PBEsol predicts that a 5-atom Nb cluster on α-cristobalite SiO2(101) with 4.9 F per nm² (lowest form found, unreacted with the surface) (remark: the same calculation in r2SCAN+rVV10 missed its lab check; rests on an intact structure that is metastable against reacting with the surface) has a per-atom dissociation energy of the supported cluster into isolated adatoms of 4.37 eV, a single-atom removal energy, referenced to an isolated adatom on the surface of 5.74 eV, an energy per atom relative to the bulk metal of 2.92 eV and a binding energy relative to separate adsorbed clusters of 3 and 2 atoms (positive if bound) of 5.38 eV.

rev-vdW-DF2 gives a 6-atom Sb cluster on bare Si(100), with buckled dimers (p(2×2)) (lowest form found, unreacted with the surface) (remark: the same calculation in r2SCAN+rVV10 missed its lab check; the intact adatom is only metastable) a per-atom dissociation energy of the supported cluster into isolated adatoms of 0.62 eV and a single-atom removal energy, referenced to an isolated adatom on the surface of 1.48 eV.

rev-vdW-DF2 predicts that a 4-atom Mn cluster on bare wurtzite ZnO(10-10) (lowest form found, unreacted with the surface) (remark: the same calculation in r2SCAN+rVV10 missed its lab check; the intact adatom is only metastable; rests on an intact structure that is metastable against reacting with the surface) has a per-atom dissociation energy of the supported cluster into isolated adatoms of 0.10 eV and a single-atom removal energy, referenced to an isolated adatom on the surface of 0.39 eV.

r2SCAN+rVV10 predicts that Sn cluster with 5 atoms on a free-standing MoS2 single layer containing V_S at one in 16 top S sites (most stable configuration found, no reaction with the surface) (remark: this method missed its lab check; each separated part has a vacancy of its own) has a per-atom dissociation energy of the supported cluster into isolated adatoms of -0.35 eV and a binding energy relative to separate adsorbed clusters of 3 and 2 atoms (positive if bound) of 0.49 eV.

r2SCAN+rVV10 predicts that 5-atom Sn cluster on the Ir(111) surface (most stable configuration found, no reaction with the surface) (remark: this method missed its lab check) has a per-atom dissociation energy of the supported cluster into isolated adatoms of 0.03 eV, a single-atom removal energy, referenced to an isolated adatom on the surface of 0.03 eV, a mean adsorption energy per atom relative to free atoms (positive = exothermic) of 4.99 eV and a binding energy relative to separate adsorbed clusters of 3 and 2 atoms (positive if bound) of -0.06 eV.

r2SCAN+rVV10 gives a 6-atom Al cluster on the hydroxylated m-HfO2 (-111) surface, with terminal and bridging OH coverages of 2.3 and 2.3 nm⁻² (most stable configuration found, no reaction with the surface) (remark: this method missed its lab check; rests on an intact structure that is metastable against reacting with the surface) a per-atom dissociation energy of the supported cluster into isolated adatoms of 0.40 eV, a single-atom removal energy, referenced to an isolated adatom on the surface of 0.66 eV, an energy per atom relative to the bulk metal of 0.90 eV, a mean adsorption energy per atom relative to free atoms (positive = exothermic) of 2.84 eV, a binding energy relative to separate adsorbed clusters of 4 and 2 atoms (positive if bound) of 1.39 eV and a binding energy relative to separate adsorbed clusters of 3 and 3 atoms (positive if bound) of 1.49 eV.

RPBE predicts that Sb_2 on TiN(111):F, with F in all sites of the next N layer (most stable configuration found, no reaction with the surface) (remark: the same calculation in r2SCAN+rVV10 missed its lab check; rests on an intact structure that is metastable against reacting with the surface; a cluster changed between flat and heaped in this method; an idealized termination) has a per-atom dissociation energy of the supported cluster into isolated adatoms of 1.42 eV and a single-atom removal energy, referenced to an isolated adatom on the surface of 2.85 eV.

r2SCAN+rVV10 gives a 3-atom Zn cluster on clean beta-phase Si3N4(0001) (most stable configuration found, no reaction with the surface) (remark: this method missed its lab check; the intact adatom is only metastable; the surface is metastable, as it has a lower form) a per-atom dissociation energy of the supported cluster into isolated adatoms of 0.44 eV and a single-atom removal energy, referenced to an isolated adatom on the surface of 1.43 eV.

rev-vdW-DF2 gives a 3-atom Zn cluster on bare rutile TiO2(110) (lowest form found, unreacted with the surface) (remark: the same calculation in r2SCAN+rVV10 missed its lab check; depends on the slab's thickness; the flat form isn't level) a per-atom dissociation energy of the supported cluster into isolated adatoms of 0.41 eV, a single-atom removal energy, referenced to an isolated adatom on the surface of 0.86 eV, an energy per atom relative to the bulk metal of 0.40 eV and a mean adsorption energy per atom relative to free atoms (positive = exothermic) of 0.70 eV.